Simulation summary

formula  symmetry  case  theory  remark  result
TiPtAl2  P21/m  -  PET-OMat-S (machine-learned potential)  -  formation energy per atom -0.69 eV per atom
CdGeTeO6  P312  -  DFT-HSE06  -  calculated minimum direct energy gap 4.352 eV; arithmetic mean of the Voigt and Reuss shear moduli 60.18 GPa; Young's modulus E in the Hill approximation 157.3 GPa; elastic stiffness c11 309.0 GPa; elastic stiffness c12 141.6 GPa; elastic stiffness c13 70.21 GPa
Sc2Ni9Ga  P4/mmm  (001) biaxial strain, ε∥ = +2.4%, ε⊥ = 0  DFT-HSE06  doubtful: the cell isn't fully relaxed  magnetic moment 0.28 μ_B/atom
CaS2  Pa-3  -  rev-vdW-DF2  -  arithmetic mean of the Voigt and Reuss shear moduli 16.46 GPa; Young's modulus E in the Hill approximation 44.39 GPa; energy difference ΔE with respect to the Pna21 phase 4.80 meV per atom; νH 0.348; longitudinal sound velocity vl (polycrystalline) 5.433 km/s
CdAlH5  Immm  -  DFT-HSE06  -  volume 10.7 Å^3/atom
Mg2PbCl6  P-31m  -  RS-DDH  -  calculated band gap 6.20 eV
Mn7Co  R-3m  -  DFT-r2SCAN  -  magnetic moment 3.53 μ_B/atom
PtRhNiAl3  P4mm  uniaxial strain ε = +2.4% along [110]  DFT-r2SCAN  -  lattice parameter a 2.984 Å; unit cell dimension c 8.910 Å; crystallographic density Dx 9.158 g cm⁻³; nearest-neighbor distance averaged over all atoms 2.539 Å; shortest Pt–neighbor distance in the first coordination shell 2.626 Å; longest Pt bond length in the first coordination shell 3.058 Å